Calculated properties

- freestanding ZrO2 membrane with (011) faces and 8 cation layers, derived from the polar oIII polymorph (Pca2_1), c-axis polarization, per 38 Å² cell: 2 extra OH⁻ on the positive side, 2 extra H⁺ on the negative side: HSE06 on r²SCAN+rVV10 geometries (remark: this method missed its lab check; sensitive to the arrangement of H; the k-mesh can miss a band edge) ionisation energy (from the bulk band edge, polarization's positive face) 6.49 eV, ionisation energy (from the bulk band edge, polarization's negative face) 5.87 eV
- vacuum-separated HfO2 (112) slab containing 8 cation planes and constructed from the tetragonal structure (space group P42/nmc), 3.6 × 3.6 × 5.2 Å cell setting, surface peroxide formed by adding 1 O per face per 36 Å² cell: r²SCAN+rVV10 (remark: the same calculation in HSE06 missed its lab check; the k-mesh can miss a band edge) ionisation energy (from the bulk band edge, face with the higher vacuum level) 8.62 eV, ionisation energy (from the bulk band edge, face with the lower vacuum level) 7.55 eV